compound & space group & case & method & remark & result \\
\hline
Sn$_2$WMo$_2$S$_{10}$ & #8 & - & r²SCAN+D3(BJ)-ATM & - & V/N 20.3 Å³/atom \\
calcium titanate-type MgAl$_2$O$_4$ & - & zinc substitutional on aluminum, sublattice concentration 1/20 & GW (G0W0@r²SCAN) & - & theoretical widest band gap in the vicinity of the Fermi level 5.609 eV \\
Nb$_3$Si$_5$C$_8$ & #156 & - & r2SCAN meta-GGA & - & E$_f$ -0.04 eV/atom \\
YAg$_7$Al$_5$ & #5 & neutral silver-on-aluminum antisite (site 1 of 3), simulation box of 26 atoms & HSE06 hybrid DFT & - & DOS near E$_F$ (about ±0.4 eV) 0.271 states/eV per atom \\
Hf$_5$Mn$_4$Fe & #123 & (101) surface, 12.2 Å slab & DFT (PBEsol) & - & DOS near E$_F$ (about ±0.2 eV) 1.016 states/eV per atom; electron spin polarization in an energy window around E$_F$ -35.68 %; maximum local spin moment 3.646 μ_B \\
MoNi$_7$ & #225 & - & optPBE-vdW & - & DOS near E$_F$ (about ±0.4 eV) 1.452 states/eV per atom; electron spin polarization in an energy window around E$_F$ -12.84 %; maximum local spin moment 0.489 μ_B \\
Ca$_3$MnNiO$_6$ & #167 & neutral oxygen self-interstitial, simulation box of 44 atoms & r2SCAN meta-GGA & not the ground state & theoretical widest band gap in the vicinity of the Fermi level 1.785 eV; theoretical ε(lowest unoccupied) − ε(highest occupied) 1.785 eV \\
VSe$_5$ & - & molybdenum substitutional on vanadium in a sheet, sublattice concentration 1/6 & r2SCAN meta-GGA & - & a-axis length 3.576 Å; unit-cell parameter b 12.16 Å; thickness between the outermost atoms 4.786 Å; average of the 8 shortest interatomic distances from the doping site 2.620 Å; change in the in-plane area per atom 0.670 % \\
AcZnPO & #129 & (100) surface, 18.3 Å slab & HSE06 hybrid DFT & - & valence band maximum below the vacuum level 4.03 eV \\
Hf$_3$Zn$_3$N & #227 & lead substitutional on hafnium, sublattice concentration 1/12 & r2SCAN meta-GGA & - & DOS near E$_F$ (about ±0.4 eV) 0.527 states/eV per atom \\
Mo$_3$Cr & #123 & (110) surface, 8.7 Å slab & PBEsol+DMFT & - & theoretical energy band gap 0.00 eV \\
TaAs$_2$ & #139 & - & MS1 & doubtful: it includes the strain energy of another functional's geometry & E$_f$ -0.29 eV/atom \\